Calculated properties

compound  symmetry  system  theory  remark  result
(100)-oriented tetragonal ScNi2Ge2 surface  I4/mmm  5.8 Å film  SevenNet-l3i5 (machine-learned potential)  -  specific surface energy 1.18 J/m^2
orthorhombic BaPtAl2  Cmcm  -  HSE06  doubtful: it includes the strain energy of another functional's geometry  enthalpy of formation -0.87 eV/atom
trigonal CdSb2O6  P-31m  arsenic-for-antimony substitution, 1 in 6  r²SCAN  doubtful  substitution energy E_sub 0.93 eV
(10-10)-oriented hexagonal Mn5Ir surface  P-62m  15.1 Å film  HSE06  -  N(E) within ~0.2 eV of EF 0.670 states/eV per atom
tetragonal LaSb (lanthanum antimonide)  P4/mmm  (110) slab, 14.6 Å film  LDA  doubtful: it includes the strain energy of another functional's geometry  specific surface energy 0.84 J/m^2
(110)-oriented tetragonal Ti2FeIn surface  P4/mmm  6.1 Å film  r²SCAN  -  N(E) within ~0.2 eV of EF 0.972 states/eV per atom
Cd2Zn4SSe5  Cm  Al substituting for Zn (site 4 of 4), 1 in 12  LDA  -  theoretical largest spacing between adjacent energy levels near the Fermi level 0.868 eV; theoretical energy gap between occupied and unoccupied states 0.000 eV
rhombohedral Y3ScO6  R-3  germanium-for-scandium substitution (site 1 of 2), 1 in 4  r²SCAN  -  M_tot per cell 1 Bohr magnetons; largest local magnetic moment (spin contribution) 0.281 Bohr magnetons
WRh3  Pm-3m  (311) surface, 10.4 Å film  r²SCAN  -  E_vac − EF 4.52 eV
Sr2IrZn  R3m  (11-20) surface, 10.8 Å film  r2SCAN+SOC  -  theoretical E_gap 0.00 eV
(110)-oriented cubic MgLaCuZn surface  F-43m  9.7 Å film  r2SCAN+D4+SOC  -  specific surface energy 1.05 J/m^2
monoclinic BaCF  C2/m  boron-for-carbon substitution, 1 in 8  HSE06  -  theoretical largest spacing between adjacent energy levels near the Fermi level 2.386 eV; theoretical energy gap between occupied and unoccupied states 2.386 eV; M_tot per cell 1 Bohr magnetons; largest local magnetic moment (spin contribution) 0.183 Bohr magnetons
cubic PtS2 (platinum disulfide)  Fd-3m  -  HISS+SOC  -  theoretical minimum vertical band gap 2.682 eV
hexagonal ScCuGe  P-62m  -  GGA-PBEsol  -  average volume per atom 15.7 A^3/atom
YRhAuAg  Pmmm  Cd substituting for Ag, 1 in 8  r²SCAN  -  lattice parameter a 3.992 angstrom; b-axis lattice constant 4.151 angstrom; unit-cell edge length c 4.413 angstrom; doped-site bond distance d_avg, averaged over the 12 nearest neighbours 2.976 angstrom; relative variation of the volume per atom 0.725 %
cubic MgZrCo4  F-43m  aluminum-for-magnesium substitution, 1 in 4  GGA-PBEsol  doubtful  M_tot per cell 11.21 Bohr magnetons